crystal & symmetry & functional & remark & result \\
\hline
Hf2VMoGa2 & P-4m2 & PBEsol & - & elastic constant C33 301.8 GPa; elastic constant C44 96.81 GPa; Poisson's ratio (Hill average) 0.344 \\
H6O2ICl & R3m & vdW-DF-C09 & doubtful: it relaxed to a cell whose proportions differ from the given one's by over 8% & elastic constant C33 13.08 GPa; elastic constant C44 11.96 GPa; highest zone-centre vibration of the computed cell 2798 cm⁻¹; Poisson's ratio (Hill average) 0.269 \\
silver aluminum selenide & P-4m2 & PBEsol & - & elastic constant C33 85.57 GPa; elastic constant C44 22.76 GPa; Poisson's ratio (Hill average) 0.369; longitudinal speed of sound in a polycrystal 4.133 km/s; transverse speed of sound in a polycrystal 1.885 km/s; elastic Debye temperature 219.0 K \\
Li2ZnGeTe4 & I-42m & PBEsol & - & elastic constant C33 39.62 GPa; elastic constant C44 8.54 GPa; Poisson's ratio (Hill average) 0.344; longitudinal speed of sound in a polycrystal 3.077 km/s; transverse speed of sound in a polycrystal 1.500 km/s; elastic Debye temperature 163.9 K \\
Lu2Pd2PBiO2 & P4mm & PBEsol & - & elastic constant C33 84.86 GPa; elastic constant C44 14.19 GPa; Poisson's ratio (Hill average) 0.369; longitudinal speed of sound in a polycrystal 3.340 km/s; transverse speed of sound in a polycrystal 1.522 km/s; elastic Debye temperature 196.7 K \\
Na3F2Cl & P-3m1 & WC & - & elastic constant C33 56.66 GPa; elastic constant C44 23.50 GPa; Poisson's ratio (Hill average) 0.246; longitudinal speed of sound in a polycrystal 4.897 km/s; transverse speed of sound in a polycrystal 2.844 km/s; elastic Debye temperature 375.7 K \\
La2CN2O2 & P-3m1 & PBEsol & - & elastic constant C33 175.2 GPa; elastic constant C44 8.45 GPa; Poisson's ratio (Hill average) 0.399 \\
Ag2Zn3 & R-3m & PBEsol & - & elastic constant C33 231.3 GPa; elastic constant C44 20.93 GPa; Poisson's ratio (Hill average) 0.403; longitudinal speed of sound in a polycrystal 3.930 km/s; transverse speed of sound in a polycrystal 1.582 km/s; elastic Debye temperature 216.6 K \\
SnGe2SiS8 & P-4 & PBEsol & - & elastic constant C33 39.85 GPa; elastic constant C44 22.52 GPa; Poisson's ratio (Hill average) 0.232; longitudinal speed of sound in a polycrystal 3.463 km/s; transverse speed of sound in a polycrystal 2.047 km/s; elastic Debye temperature 233.9 K \\
ordered Mg2Sn0.5Ge0.5O4 & P3m1 & PBEsol & - & elastic constant C33 301.9 GPa; elastic constant C44 37.66 GPa; Poisson's ratio (Hill average) 0.315; longitudinal speed of sound in a polycrystal 6.260 km/s; transverse speed of sound in a polycrystal 3.253 km/s; elastic Debye temperature 479.2 K \\
In4NPAs2 & P-42m & LDA & - & elastic constant C33 102.2 GPa; elastic constant C44 36.36 GPa; Poisson's ratio (Hill average) 0.329; Vickers hardness (empirical estimate) 4.374 GPa; longitudinal speed of sound in a polycrystal 4.427 km/s; transverse speed of sound in a polycrystal 2.233 km/s \\
In3P2As & P63mc & PBEsol & - & elastic constant C33 123.2 GPa; elastic constant C44 24.42 GPa; Poisson's ratio (Hill average) 0.295; Vickers hardness (empirical estimate) 4.495 GPa; longitudinal speed of sound in a polycrystal 4.494 km/s; transverse speed of sound in a polycrystal 2.423 km/s \\